Calculated properties

At the PET-OMAD-S (machine-learned potential) level, Nb9Pd25Ge2 (space group C2) (far pair) shows a binding energy Eb of the defect pair (negative for attraction) of 0.488 eV.
According to PET-OMat-S (machine-learned potential), Mn6Al11Tl (space group Amm2) (middle pair) (remark: not the ground state) has a binding energy Eb of the defect pair (negative for attraction) of -0.207 eV.
At the DFT-HSE06 level, Cd3Zn6Se3AsTe5 (space group P1) (close pair) (remark: doubtful: it includes the strain energy of another functional's geometry) shows a binding energy Eb of the defect pair (negative for attraction) of 0.062 eV.
According to AM05, NbGa5Se9 (space group P1) (far pair) (remark: doubtful: it includes the strain energy of another functional's geometry) has a binding energy Eb of the defect pair (negative for attraction) of -0.032 eV.
According to PET-OMat-S (machine-learned potential), La3Y6In9Bi2Te16 (space group P1) (far pair) has a binding energy Eb of the defect pair (negative for attraction) of 0.099 eV.
At the DFT-HSE06 level, W2Ni5Pt (space group P-4m2) (far pair) (remark: doubtful: it includes the strain energy of another functional's geometry) shows a binding energy Eb of the defect pair (negative for attraction) of 0.044 eV.
At the vdW-DF3-opt1 level, Cs6Na2Pb7Sb (space group Cm) (middle pair) (remark: doubtful: it includes the strain energy of another functional's geometry) shows a binding energy Eb of the defect pair (negative for attraction) of 0.241 eV.
According to DFT-HSE06, Zr8Zn7Cu (space group I4/mmm) (close pair) (remark: doubtful: it includes the strain energy of another functional's geometry) has a binding energy Eb of the defect pair (negative for attraction) of 0.093 eV.
At the PBEsol+D3(BJ) level, Ca7Mg2SN5 (space group P1) (middle pair) (remark: doubtful: it includes the strain energy of another functional's geometry) shows a binding energy Eb of the defect pair (negative for attraction) of 0.190 eV.
At the mBEEF level, Hg2Sb12Se7Te14 (space group P1) (close pair) (remark: doubtful: it includes the strain energy of another functional's geometry) shows a binding energy Eb of the defect pair (negative for attraction) of 0.136 eV.
At the HISS level, Ta4Nb2Si2C7P (space group Cm) (middle pair) (remark: doubtful: it includes the strain energy of another functional's geometry) shows a binding energy Eb of the defect pair (negative for attraction) of -2.468 eV.